Simulation summary

At the r2SCAN level, Sr$_3$DyMn$_2$O$_8$ (Amm2, #38) (remark: 4f moments left out; the magnetic order is undecided) shows a largest atomic moment of 2.97 μB, a magnetisation of 0.46 T, a size of the spin polarisation at Fermi level of 100 % and a lead of parallel spins over the best other order of 2 meV per magnetic atom.
According to r2SCAN, PbAl2O4 (P21) has a shear modulus of 40 GPa and a Young's modulus of 103 GPa.
At the r2SCAN level, Cr$_2$SiO$_5$ (P$\bar{1}$, #2) shows a largest atomic moment of 2.39 μB, a magnetisation of 0.00 T and a lead of parallel spins over the best other order of -53 meV per magnetic atom.
According to r2SCAN, Pt5Zn4Ga (Pmmm) has a volume of 14.3 Å³ per atom.
According to r²SCAN+rVV10, SnBi3Sb6 (R3m) has a shear modulus of 16 GPa and a Young's modulus of 42 GPa.
According to G0W0 with spin-orbit coupling, Sr2BeSi2O7 (P-421m) has a calculated band gap of 8.15 eV.
According to isotropic Eliashberg theory in r²SCAN, Ti$_3$ON (Imm2, #44) (spin-orbit: if heavy) has a superconducting temperature by isotropic Eliashberg theory of 6.1 K.
According to r2SCAN, the (110) surface of NbMoSi4 (P4/mmm) has a surface energy of 2.14 J/m².
Measurements on Al2O3 (α, R-3c) find a formation enthalpy of -1669.8 kJ/mol (298 K). At the HSE06 level, Al2O3 (Cm) shows an energy of formation of -3.12 eV per atom.
According to Boltzmann equation in r²SCAN, CdAlGe$_3$Si$_3$AsS (Cm, #8) has a share of the lattice thermal conductivity that is tunnelling between modes at 300 K by the Boltzmann equation in r2SCAN of 0.60 %, a ratio of the best direction's lattice thermal conductivity to the worst's at 300 K by the Boltzmann equation in r2SCAN of 2.07, a lattice thermal conductivity in its worst direction at 300 K by the Boltzmann equation in r2SCAN of 9.25 W/(m K), a mean width of the phonons, as a share of their frequency, at 300 K by the Boltzmann equation in r2SCAN of 0.57 % and a mean lattice thermal conductivity in r2SCAN at 300 K of 13.5 W/(m K).
At the r²SCAN+U level, CuPd$_3$O$_4$ (Pnnm, #58) shows a shear modulus of 40 GPa and a Young's modulus of 113 GPa.
According to HSE06, Cs$_2$Pb$_2$O$_3$ (R$\bar{3}$m, #166) has a calculated least direct gap of 2.09 eV, a calculated band gap with spin-orbit coupling of 1.56 eV, a density of 6.23 g/cm³ and an energy above competing phases of 13 meV/atom.
At the HSE06 level, MgAu$_2$HfS$_4$ (P2/m, #10) shows a calculated band gap of 1.55 eV.
At the Boltzmann equation in PET-MAD, on a structure that the potential relaxed and DFT didn't level, CsTiMoAsO$_8$ (P3, #143) (temperature: 300) shows a mean lattice thermal conductivity at 300 K by the Boltzmann equation in a learned potential of 1.00 W/(m K), a lattice thermal conductivity in its best direction at 300 K by the Boltzmann equation in a learned potential of 1.25 W/(m K), a lattice thermal conductivity in its worst direction at 300 K by the Boltzmann equation in a learned potential of 0.50 W/(m K), a ratio of the best direction's lattice thermal conductivity to the worst's at 300 K by the Boltzmann equation in a learned potential of 2.49, a mean lattice thermal conductivity with one isotope of each element at 300 K by the Boltzmann equation in a learned potential of 1.01 W/(m K) and a mean width of the phonons, as a share of their frequency, at 300 K by the Boltzmann equation in a learned potential of 6.25 %.
At the r2SCAN level, Ho$_5$CuBi$_3$ (P6$_3$/mcm, #193) (wavelength: 633, thickness: 10) shows a least plasma energy over polarisations of 1.73 eV, a ratio of the second-greatest to the greatest of the three principal plasma energies of 0.57, a reflectance at 633 nm of 42 %, a plasmonic quality −ε1/ε2 at 633 nm of 0.00, a lightness L* of 72 and a redness a* of -1.
At the r²SCAN+U level, MnPtO4 (P21212) shows a largest atomic moment of 2.63 μB, a magnetisation of 0.00 T and a lead of parallel spins over the best other order of -17.1 meV per magnetic atom.
At the r2SCAN level, BiInO3 (Pna21) shows a density of 8.73 g/cm³ and a cohesive energy of 4.18 eV/atom.
At the Boltzmann transport with scattering in proportion to the density of states (r²SCAN's bands fitted to HSE06's, with spin-orbit coupling) level, BiGeTe$_3$ (R$\bar{3}$, #148) (temperature: 900, bands: hse06, doping: 20) shows a Seebeck coefficient with 10²⁰ electrons per cm³ at 900 K, with scattering in proportion to the density of states of -6 μV/K and a Seebeck coefficient with 10²⁰ holes per cm³ at 900 K, with scattering in proportion to the density of states of 155 μV/K.
According to r²SCAN+U, KCuO$_2$ (Cmcm, #63) has a highest vibration at Γ, without the longitudinal shift of 687 cm⁻¹, a share of the strongest infrared line in the strength of all of 77 %, a strength of the strongest infrared line of 1142 km/mol per formula unit, a strength per volume of all the infrared lines of 21.39 km/mol per Å³ and a frequency of the strongest infrared line of 619 cm⁻¹.
At the r2SCAN level, the (100) surface of Ag2Cd2GaAsSe6 (Cm) shows a surface energy of 0.26 J/m².
At the r²SCAN+rVV10 level, Ca$_4$CoHf$_5$Ti$_5$TaO$_{28}$ (P1, #1) shows a bulk modulus of 183 GPa.
At the r2SCAN level, MoTcAlB$_2$ (Cmcm, #63) shows a net moment of 0.00 μB per atom.
At the r²SCAN, of the electrons alone, at long wavelengths level, LiCaAsO$_4$ (P31c, #159) shows a birefringence of 0.019 and a refractive index of 1.697.
According to r2SCAN, Zn$_7$Mn$_9$S$_{16}$ (P$\bar{4}$, #81) has a largest atomic moment of 4.16 μB, a magnetisation of 0.09 T and a lead of parallel spins over the best other order of -125 meV per magnetic atom.